Simulation summary

| Compound | Case | Functional | Remark | Ge 3d5/2 BE (vs. E$_{vac}$ of the adsorbate-free surface, one-point calibration to experiment) [eV] | XPS chemical shift of Ge 3d5/2 from the substrate component [eV] |
|---|---|---|---|---|---|
| clean Ge(100)-p(2×2) with buckled dimers | surface Ge atom (bonded to 3 Ge, and to Cl of the adsorbate; 0.4 Å below the adsorbate-free surface's top heavy atom) beside reacted GeCl4 (split into Cl2Ge (on Ge) and 2 × Cl (on Ge)), adsorption density 0.78 nm⁻² | PBEsol ΔSCF on r2SCAN+rVV10 geometries | its lab check passed, but had no case like this; a 3p hole stands in for the 3d one; other products may be lower | 34.03 | 0.21 |